Relaxed structures from a DFT study of CH3N(CH2)CH2CH2N(CH3)CH3 adsorbed on Al-terminated Ni2Al3(10-11)

They can include metastable forms and reference structures, such as a clean host or a free molecule. Learned potentials proposed many of the starting structures, and made any amorphous part.

A slab (Al60C6H15N2Ni30), relaxed in rev-vdW-DF2 with the first 50 atoms held:
113
Lattice="11.7163 0 0 -5.5533 10.3166 0 0 0 25" pbc="T T F"
Al 5.361 1.13 6
Al 1.908 3.193 6
Al -1.546 5.256 6
Al 6.716 7.32 6
Al 3.262 9.383 6
Al 2.685 0.572 6.107
Al 8.154 1.882 6.054
Al -0.769 2.635 6.107
Al 4.7 3.946 6.054
Al 7.493 4.698 6.107
Al 1.246 6.009 6.054
Al 4.039 6.762 6.107
Al -2.208 8.072 6.054
Al 0.585 8.825 6.107
Al 6.055 10.136 6.054
Ni 9.837 0.777 7.418
Ni 6.383 2.841 7.418
Ni 2.929 4.904 7.418
Ni -0.524 6.967 7.418
Ni -3.978 9.031 7.418
Ni 7.162 0.221 7.528
Ni 3.708 2.284 7.528
Ni 0.254 4.348 7.528
Ni -3.2 6.411 7.528
Ni 5.063 8.474 7.528
Al 2.598 0.427 8.839
Al -0.856 2.49 8.839
Al 7.407 4.553 8.839
Al 3.953 6.617 8.839
Al 0.499 8.68 8.839
Al 5.391 1.179 8.892
Al 8.184 1.932 8.946
Al 1.937 3.243 8.892
Al 4.73 3.995 8.946
Al -1.517 5.306 8.892
Al 1.276 6.059 8.946
Al 6.746 7.369 8.892
Al -2.178 8.122 8.946
Al 3.292 9.433 8.892
Al 6.085 10.185 8.946
Ni 7.074 0.074 10.257
Ni 3.62 2.138 10.257
Ni 0.166 4.201 10.257
Ni -3.287 6.264 10.257
Ni 4.975 8.328 10.257
Ni 0.945 1.582 10.366
Ni 9.207 3.645 10.366
Ni 5.753 5.708 10.366
Ni 2.299 7.771 10.366
Ni -1.155 9.835 10.366
Al 8.102 1.812 11.647
Al 1.209 5.932 11.628
Al -2.246 7.991 11.646
Al 2.614 0.472 11.739
Al -0.848 2.483 11.7
Al 4.628 3.838 11.704
Al 7.417 4.568 11.701
Al 3.963 6.653 11.727
Al 6.798 7.428 11.691
Al 0.524 8.703 11.719
Al 3.314 9.499 11.736
Al 5.999 10.047 11.69
Al 5.428 1.221 11.768
Al 1.944 3.296 11.759
Al -1.489 5.342 11.782
Ni 5.643 5.539 13.138
Ni 9.114 3.461 13.193
Ni 2.175 7.56 13.238
Ni -1.253 9.675 13.177
Ni 9.919 0.867 13.317
Ni 0.829 1.357 13.266
Ni 6.397 2.958 13.303
Ni 3.021 4.979 13.266
Ni -0.467 7.06 13.273
Ni -3.945 9.127 13.265
Al 1.052 5.61 14.336
Al 6.729 7.29 14.291
Al 7.946 1.586 14.387
Al -0.643 2.81 14.403
Al 2.074 3.097 14.425
Al 7.541 4.77 14.426
Al -2.352 7.847 14.42
Al 3.256 9.353 14.372
Al 2.697 0.538 14.534
Al 5.236 1.226 14.464
Al -1.596 5.28 14.501
Al 0.632 8.963 14.461
Al 4.091 6.809 14.554
Al 5.883 9.806 14.639
Al 4.67 3.949 14.756
C 4.805 4.858 16.619
N 4.278 6.296 16.601
H 6.206 7.091 16.767
H 5.871 4.904 16.895
H 2.32 5.557 16.852
H 3.903 8.856 16.874
N 5.82 9.697 16.928
H 9.877 0.882 16.961
H -0.157 1.488 17.04
H -4.109 8.554 17.141
H 2.479 7.307 17.159
H -3.904 10.315 17.246
C 2.967 6.33 17.291
C 5.252 7.192 17.311
C 10.874 0.7 17.387
H 4.294 4.322 17.439
C 4.84 8.672 17.427
C -4.56 9.478 17.526
H 5.411 6.765 18.319
H 3.096 6.112 18.366
H 10.815 0.73 18.491
H 4.642 8.909 18.49
H -4.633 9.429 18.629

A slab (Al60C6H15N2Ni30), relaxed in rev-vdW-DF2 with the first 50 atoms held:
113
Lattice="11.7163 0 0 -5.5533 10.3166 0 0 0 25" pbc="T T F"
Al 5.361 1.13 6
Al 1.908 3.193 6
Al -1.546 5.256 6
Al 6.716 7.32 6
Al 3.262 9.383 6
Al 2.685 0.572 6.107
Al 8.154 1.882 6.054
Al -0.769 2.635 6.107
Al 4.7 3.946 6.054
Al 7.493 4.698 6.107
Al 1.246 6.009 6.054
Al 4.039 6.762 6.107
Al -2.208 8.072 6.054
Al 0.585 8.825 6.107
Al 6.055 10.136 6.054
Ni 9.837 0.777 7.418
Ni 6.383 2.841 7.418
Ni 2.929 4.904 7.418
Ni -0.524 6.967 7.418
Ni -3.978 9.031 7.418
Ni 7.162 0.221 7.528
Ni 3.708 2.284 7.528
Ni 0.254 4.348 7.528
Ni -3.2 6.411 7.528
Ni 5.063 8.474 7.528
Al 2.598 0.427 8.839
Al -0.856 2.49 8.839
Al 7.407 4.553 8.839
Al 3.953 6.617 8.839
Al 0.499 8.68 8.839
Al 5.391 1.179 8.892
Al 8.184 1.932 8.946
Al 1.937 3.243 8.892
Al 4.73 3.995 8.946
Al -1.517 5.306 8.892
Al 1.276 6.059 8.946
Al 6.746 7.369 8.892
Al -2.178 8.122 8.946
Al 3.292 9.433 8.892
Al 6.085 10.185 8.946
Ni 7.074 0.074 10.257
Ni 3.62 2.138 10.257
Ni 0.166 4.201 10.257
Ni -3.287 6.264 10.257
Ni 4.975 8.328 10.257
Ni 0.945 1.582 10.366
Ni 9.207 3.645 10.366
Ni 5.753 5.708 10.366
Ni 2.299 7.771 10.366
Ni -1.155 9.835 10.366
Al 8.106 1.802 11.642
Al 4.645 3.892 11.61
Al -2.226 7.996 11.612
Al 6.002 10.04 11.643
Al 2.608 0.434 11.692
Al 5.41 1.245 11.735
Al -0.833 2.533 11.732
Al 1.974 3.289 11.719
Al 7.417 4.577 11.707
Al 1.186 5.922 11.697
Al -1.495 5.351 11.783
Al 3.971 6.674 11.773
Al 6.792 7.404 11.759
Al 0.537 8.722 11.778
Al 3.31 9.477 11.751
Ni 9.875 0.844 13.228
Ni 0.812 1.385 13.177
Ni 6.448 2.938 13.247
Ni 9.107 3.455 13.206
Ni 2.946 4.985 13.208
Ni 5.629 5.511 13.218
Ni -3.925 9.12 13.25
Ni -1.276 9.621 13.225
Ni -0.423 7.017 13.345
Ni 2.177 7.578 13.296
Al 4.458 3.578 14.304
Al -2.457 7.623 14.281
Al 2.743 0.722 14.393
Al 5.395 1.097 14.391
Al 8.001 1.615 14.428
Al 1.777 3.232 14.364
Al 7.594 4.843 14.433
Al 6.632 7.336 14.447
Al 3.233 9.362 14.423
Al 5.884 9.867 14.437
Al -0.79 2.572 14.542
Al -1.394 5.134 14.481
Al 1.247 5.84 14.703
Al 4.039 6.69 14.657
Al 0.513 8.842 14.661
C 3.589 5.982 16.529
H 3.932 4.934 16.562
N 2.095 5.978 16.737
H -2.084 8.206 16.726
H -1.849 9.986 16.723
H 2.26 8.042 16.772
N -0.072 8.853 16.945
H -0.292 6.779 16.983
H 1.95 3.91 17.151
C -1.517 9.04 17.173
H 5.824 0.594 17.262
H 4.06 6.49 17.392
C 1.783 7.265 17.393
C 0.294 7.541 17.526
H 1.714 9.903 17.465
C 1.676 4.864 17.621
C 0.633 9.948 17.65
H 0.586 4.87 17.763
H -1.731 9.056 18.259
H 2.286 7.285 18.378
H 2.186 4.952 18.598
H -0.026 7.516 18.586
H 0.432 9.89 18.737

A slab (Al60C6H15N2Ni30), relaxed in rev-vdW-DF2 with the first 50 atoms held:
113
Lattice="11.7163 0 0 -5.5533 10.3166 0 0 0 25" pbc="T T F"
Al 5.361 1.13 6
Al 1.908 3.193 6
Al -1.546 5.256 6
Al 6.716 7.32 6
Al 3.262 9.383 6
Al 2.685 0.572 6.107
Al 8.154 1.882 6.054
Al -0.769 2.635 6.107
Al 4.7 3.946 6.054
Al 7.493 4.698 6.107
Al 1.246 6.009 6.054
Al 4.039 6.762 6.107
Al -2.208 8.072 6.054
Al 0.585 8.825 6.107
Al 6.055 10.136 6.054
Ni 9.837 0.777 7.418
Ni 6.383 2.841 7.418
Ni 2.929 4.904 7.418
Ni -0.524 6.967 7.418
Ni -3.978 9.031 7.418
Ni 7.162 0.221 7.528
Ni 3.708 2.284 7.528
Ni 0.254 4.348 7.528
Ni -3.2 6.411 7.528
Ni 5.063 8.474 7.528
Al 2.598 0.427 8.839
Al -0.856 2.49 8.839
Al 7.407 4.553 8.839
Al 3.953 6.617 8.839
Al 0.499 8.68 8.839
Al 5.391 1.179 8.892
Al 8.184 1.932 8.946
Al 1.937 3.243 8.892
Al 4.73 3.995 8.946
Al -1.517 5.306 8.892
Al 1.276 6.059 8.946
Al 6.746 7.369 8.892
Al -2.178 8.122 8.946
Al 3.292 9.433 8.892
Al 6.085 10.185 8.946
Ni 7.074 0.074 10.257
Ni 3.62 2.138 10.257
Ni 0.166 4.201 10.257
Ni -3.287 6.264 10.257
Ni 4.975 8.328 10.257
Ni 0.945 1.582 10.366
Ni 9.207 3.645 10.366
Ni 5.753 5.708 10.366
Ni 2.299 7.771 10.366
Ni -1.155 9.835 10.366
Al 8.137 1.808 11.623
Al 4.648 3.874 11.634
Al 1.182 5.921 11.642
Al -2.259 8.019 11.618
Al 5.446 1.244 11.699
Al 1.966 3.283 11.746
Al 7.425 4.571 11.706
Al 3.982 6.663 11.731
Al 0.505 8.716 11.724
Al 3.325 9.5 11.69
Al 6.016 10.037 11.698
Al 2.62 0.475 11.778
Al -0.813 2.536 11.777
Al -1.511 5.36 11.765
Al 6.777 7.408 11.785
Ni 9.909 0.826 13.229
Ni 6.445 2.941 13.245
Ni 9.103 3.441 13.235
Ni 2.97 4.978 13.21
Ni 5.635 5.523 13.202
Ni 2.181 7.564 13.168
Ni 0.83 1.387 13.284
Ni -0.473 7.044 13.253
Ni -3.972 9.137 13.346
Ni -1.306 9.617 13.268
Al 5.345 1.119 14.328
Al 7.972 1.532 14.34
Al -2.486 7.615 14.294
Al 3.339 9.289 14.306
Al 1.887 3.182 14.413
Al 4.519 3.662 14.403
Al 7.582 4.865 14.43
Al -1.463 5.164 14.455
Al 1.112 5.752 14.451
Al 3.994 6.712 14.537
Al 6.532 7.389 14.482
Al 0.659 8.895 14.464
Al 2.7 0.567 14.655
Al -0.827 2.555 14.686
Al 5.927 10.036 14.702
C -0.941 1.894 16.627
H 3.511 10.194 16.68
N 11.123 0.413 16.75
H 5.026 0.609 16.847
H -1.516 8.84 16.809
N 2.92 0.304 16.885
H -3.281 8.586 16.865
H 9.753 2.036 17.017
H 4.052 2.09 17.108
H 1.644 1.938 17.195
C 4.136 1.022 17.348
H -0.283 2.474 17.293
H 4.593 8.919 17.312
C -2.457 9.198 17.255
C 4.396 10.001 17.302
C 1.791 0.937 17.634
C 0.479 0.181 17.759
H -4.907 9.411 17.814
H 9.738 0.046 18.326
H 4.25 0.887 18.44
H -2.394 9.086 18.353
H 0.057 0.483 18.736
H 2.147 1.089 18.67

A slab (Al60C6H15N2Ni30), relaxed in rev-vdW-DF2 with the first 50 atoms held:
113
Lattice="11.7163 0 0 -5.5533 10.3166 0 0 0 25" pbc="T T F"
Al 5.361 1.13 6
Al 1.908 3.193 6
Al -1.546 5.256 6
Al 6.716 7.32 6
Al 3.262 9.383 6
Al 2.685 0.572 6.107
Al 8.154 1.882 6.054
Al -0.769 2.635 6.107
Al 4.7 3.946 6.054
Al 7.493 4.698 6.107
Al 1.246 6.009 6.054
Al 4.039 6.762 6.107
Al -2.208 8.072 6.054
Al 0.585 8.825 6.107
Al 6.055 10.136 6.054
Ni 9.837 0.777 7.418
Ni 6.383 2.841 7.418
Ni 2.929 4.904 7.418
Ni -0.524 6.967 7.418
Ni -3.978 9.031 7.418
Ni 7.162 0.221 7.528
Ni 3.708 2.284 7.528
Ni 0.254 4.348 7.528
Ni -3.2 6.411 7.528
Ni 5.063 8.474 7.528
Al 2.598 0.427 8.839
Al -0.856 2.49 8.839
Al 7.407 4.553 8.839
Al 3.953 6.617 8.839
Al 0.499 8.68 8.839
Al 5.391 1.179 8.892
Al 8.184 1.932 8.946
Al 1.937 3.243 8.892
Al 4.73 3.995 8.946
Al -1.517 5.306 8.892
Al 1.276 6.059 8.946
Al 6.746 7.369 8.892
Al -2.178 8.122 8.946
Al 3.292 9.433 8.892
Al 6.085 10.185 8.946
Ni 7.074 0.074 10.257
Ni 3.62 2.138 10.257
Ni 0.166 4.201 10.257
Ni -3.287 6.264 10.257
Ni 4.975 8.328 10.257
Ni 0.945 1.582 10.366
Ni 9.207 3.645 10.366
Ni 5.753 5.708 10.366
Ni 2.299 7.771 10.366
Ni -1.155 9.835 10.366
Al 8.103 1.818 11.624
Al 4.662 3.878 11.633
Al -2.25 7.995 11.635
Al 2.595 0.435 11.695
Al 7.421 4.583 11.735
Al 1.196 5.917 11.656
Al 3.984 6.657 11.748
Al 6.793 7.421 11.731
Al 0.524 8.71 11.728
Al 3.32 9.511 11.668
Al 6.003 10.049 11.668
Al 5.409 1.217 11.782
Al -0.818 2.551 11.77
Al 1.987 3.282 11.761
Al -1.507 5.351 11.769
Ni 9.891 0.847 13.178
Ni 0.799 1.389 13.233
Ni 9.115 3.431 13.247
Ni 2.192 7.566 13.213
Ni -1.269 9.638 13.201
Ni 6.42 2.923 13.265
Ni 2.982 5.016 13.294
Ni 5.608 5.506 13.273
Ni -0.485 7.034 13.251
Ni -3.93 9.139 13.279
Al 3.241 9.383 14.267
Al 2.755 0.722 14.395
Al 7.985 1.582 14.355
Al 1.765 3.236 14.433
Al 4.448 3.552 14.356
Al 6.691 7.329 14.372
Al -2.398 7.735 14.389
Al 5.389 1.064 14.505
Al 7.567 4.786 14.467
Al -1.474 5.15 14.468
Al 1.098 5.795 14.461
Al 0.61 8.853 14.487
Al 4.076 6.877 14.617
Al 5.872 9.888 14.561
Al -0.844 2.459 14.743
N 11.208 0.092 16.604
C 10.693 1.536 16.603
H 3.719 9.617 16.729
H 9.616 1.499 16.84
H 1.448 0.821 16.901
N 4.11 7 16.898
H 6.022 7.854 16.883
H 3.936 4.893 17.005
H 5.618 5.508 16.951
H 2.308 8.127 17.084
H 2.118 6.362 17.179
H -4.283 9.392 17.211
C 0.785 0.055 17.327
C 4.662 9.515 17.292
H -0.539 2.064 17.443
C 4.613 5.683 17.362
C 5.074 8.034 17.417
C 2.762 7.205 17.473
H 4.48 9.942 18.296
H 0.63 0.276 18.399
H 4.656 5.653 18.467
H 5.247 7.798 18.484
H 2.813 7.248 18.577
